Simulation summary

Compound & Space group & System & Method & Result \\
\hline
Ta$_{2}$W$_{3}$Co$_{4}$ & P-3m1, no. 164 & - & BEEF-vdW & total magnetic moment per atom 0.83 μB per atom \\
NiPtFe$_2$N & P4/mmm & external pressure of 10 GPa & GGA-PBEsol & cell parameter a 3.746 Å; c lattice constant 3.740 Å; density 12.01 g/cm3; mean nearest-neighbour distance 2.026 Å; shortest center-to-vertex distance in the N coordination polyhedron 1.870 Å; longest N–X distance (X = first-shell neighbor) 1.873 Å \\